DFT results

At the vdW-DF3-opt2 level, Ga4BAs3Sb2 (space group R3m, No. 160) (remark: doubtful: it includes the strain energy of another functional's geometry) shows a ΔH_f of -0.09 eV atom⁻¹. At the TASK level, ScCuSSe(110) surface (space group C2/m, No. 12) (d_slab = 10.7 Å) shows a conduction band minimum below the vacuum level of 3.58 eV. According to DFT (r2SCAN), a (010) slab of TaWSi (film thickness ca. 9 Å, Miller indices {100} in the underlying tetragonal lattice, Mo substitution at the outermost Ta positions) has a theoretical band gap E_g of 0.00 eV. According to HLE17, a neutral sulfur-on-bromine antisite in a sheet of ZrSHBr (48-atom supercell) (remark: doubtful) has a workfunction of 8.34 eV.